DFT results

crystal  system  method  remark  result
dissociation of adsorbed CHC into adsorbed C2 and H on F-precovered Ru(0001) (11.8 F atoms per nm²)  1.02 nm² of surface per periodic cell  harmonic transition-state theory on r2SCAN+rVV10//rev-vdW-DF2  the same calculation in rev-vdW-DF2 missed its lab check on clean surfaces' barriers; the layer rearranges into a higher form than its reference, and a lower one may exist  log10 kf(200 °C) in s⁻¹ -5.6; log10 kf(300 °C) in s⁻¹ -2.3; log10 kf(400 °C) in s⁻¹ 0.0; log10 kb (s⁻¹ per site, unit coverages) at 300 °C 9.8
Al(CH3)2Cl(ads) → Al(CH3)Cl(ads) + CH3(ads) on mixed-terminated (Al/Co) CoAl(110)  -  harmonic transition-state theory on optB88-vdW//rev-vdW-DF2  the same calculation in rev-vdW-DF2 missed its lab check on barriers; it probably has a faster way to split  log10 kf(200 °C) in s⁻¹ 9.4; log10 kf(300 °C) in s⁻¹ 9.8; log10 kf(400 °C) in s⁻¹ 10.1; log10 kb (s⁻¹ per site, unit coverages) at 300 °C 5.8; log10 of the reactive sticking coefficient at 300 °C 0.0